{"compound": "gas-phase electron-impact dissociative ionization GaH3(NH3) + e⁻ → GaH3⁺ (weakly bound complex) + NH3 + 2e⁻", "method": "PBE0-D3(BJ)//ωB97X-D3(BJ)", "remark": "not checked against measurements", "thermochemical threshold energy at 0 K [eV]": 10.93}
{"compound": "gas-phase electron-impact dissociative ionization Si(SiH3)F3 + e⁻ → SiH3⁺ + SiF3 + 2e⁻", "method": "CCSD(T)//ωB97X-D3(BJ)", "remark": "not checked against measurements", "thermochemical threshold energy at 0 K [eV]": 11.65}
{"compound": "I⁻ production by DEA to gas-phase WOI2 with WOI as the neutral fragment", "method": "PBE0-D3(BJ)//ωB97X-D3(BJ)", "remark": "not checked against measurements", "thermochemical threshold energy at 0 K [eV]": 0.42}
{"compound": "reaction TiCl(NH2)(g) + e⁻ → Ti(NH2)⁺(g) + Cl(g) + 2e⁻", "method": "r2SCAN-D4//ωB97X-D3(BJ)", "remark": "not checked against measurements", "thermochemical threshold energy at 0 K [eV]": 11.49}